Formula; Space group; Method; Volume after relaxation with a machine-learning potential only [A^3/atom]; Formation energy from geometry optimization with a machine learning interatomic potential alone [eV per atom]; Energy above hull after MLIP-only relaxation [meV/atom]
Cs2CuBeF6; P21/m; a learned potential, which relaxed it where DFT didn't; 17.07; -2.888; 6